DFT results

When a Ga atom (with a share of the trapped electrons; neighbours O at 1.83, 1.88 and 1.88 Å; nearest metal In at 2.74 Å; 6.31 Å from the defect) at interstitial H (charge -1; as a hydroxyl; nearest metals In at 2.7 Å, In at 2.8 Å, In at 2.8 Å, Ga at 2.8 Å and Ga at 2.9 Å) in amorphous InGaZnO4 of low density (4.75 g/cm³) is calculated with LAK ΔSCF on r2SCAN geometries (remark: not checked against measurements; a learned potential made the glass; it may ionize in a larger cell; metals trap two of the electrons, and in HSE06 such forms are almost never as stable as charge +1; includes a lasting rearrangement of the glass; without the cell's charged background, about 0.2 eV higher per unit of positive charge), the core-electron binding energy shift ΔCEBE of Ga 2p from the Ga mean in the defect-free film is -0.68 eV.